First-principles data

Q: What does r²SCAN give for SrMgZn$_{2}$F$_{8}$ (space group Cmmm)?
A: The formation energy is -3.2 eV per atom.

Task: estimate the PET-OMat-S+D3(BJ) (machine-learned potential) result for Mg2Ge2Sb3As (space group C2).
Answer: formation energy 0.0 eV per atom

Q: What does MS1 give for ZrNbO$_{4}$ (space group I4$_{1}$md) (remark: doubtful: it includes the strain energy of another functional's geometry)?
A: The formation energy is -3.0 eV per atom.

Task: estimate the r²SCAN result for HfSc$_{2}$Pt$_{2}$Ag$_{3}$ (space group Amm2).
Answer: formation energy -0.7 eV per atom

Q: What does LDA give for PbSb2O6-type CaSb$_{2}$O$_{6}$ (space group P$\bar{3}$1m)?
A: The formation energy is -2.1 eV per atom.

Task: estimate the TM result for ScPtAg (space group P4/nmm) (remark: doubtful: it includes the strain energy of another functional's geometry).
Answer: formation energy -0.6 eV per atom

Task: estimate the PET-OMat-S (machine-learned potential) result for Ta$_{6}$Ru$_{5}$Rh (space group C2/m).
Answer: formation energy -0.4 eV per atom

Q: What does PET-MAD-S 1.6 (machine-learned potential) give for LaRhGe (space group C2/m)?
A: The formation energy is -1.0 eV per atom.

Q: What does GGA-PBEsol give for Mo$_{2}$CoB$_{2}$ (space group Immm)?
A: The formation energy is -0.6 eV per atom.

Task: estimate the BEEF-vdW result for BaSr3S4 (space group P4/mmm) (remark: doubtful: it includes the strain energy of another functional's geometry).
Answer: formation energy -2.3 eV per atom

Task: estimate the PET-OMAD-S (machine-learned potential) result for Sc$_{5}$Ir$_{4}$In (space group P4/mmm).
Answer: formation energy -0.9 eV per atom

Q: What does PET-MAD-S 1.6+D3(BJ) (machine-learned potential) give for a sheet of CdAt2 (space group R-3m) (1 layer)?
A: The formation energy is -0.6 eV per atom.

Q: What does PET-OMat-S (machine-learned potential) give for Sc$_{3}$NiAl$_{3}$Si$_{2}$ (space group P$\bar{6}$2m)?
A: The formation energy is -0.7 eV per atom.

Q: What does PET-MAD-S 1.6 (machine-learned potential) give for Sc$_{4}$C$_{2}$SbTe (space group P$\bar{6}$m2)?
A: The formation energy is -1.0 eV per atom.

Q: What does LDA give for Mg$_{3}$LaY$_{2}$Ir$_{3}$ (space group Amm2) (remark: doubtful: it includes the strain energy of another functional's geometry)?
A: The formation energy is -0.6 eV per atom.

Task: estimate the HSE result for CoNiAu2Sn8 (space group I4/mmm).
Answer: formation energy 0.0 eV per atom